Calculated properties

When RuTeF (space group P3m1) is calculated with DFT (LDA), the magnetic moment is 0.33 μB/atom.

We ran DFT-r2SCAN on Hg5S4Se (space group Imm2) (remark: without LO-TO splitting) and found that its highest zone-center phonon is 268 cm-1.

When ZnCaSi (space group P6₃/mmc) is calculated with DFT-HSE06, the density of states within about 0.2 eV of the Fermi level is 0.111 states/eV per atom.

We ran SCAN+rVV10 on PdRhMg₄ (space group P4/mmm) and found that its volume is 16.9 Å³/atom.